Simulation summary

Hf2ZrTiO8 (space group I-4)
functional: SevenNet-0+D3(BJ) (machine-learned potential)
mean atomic volume: 10.9 Å³ per atom

ScAlO3 (space group R3c)
functional: DFT-PBEsol
direction-averaged hole mass m_h (harmonic mean): 1.074 m0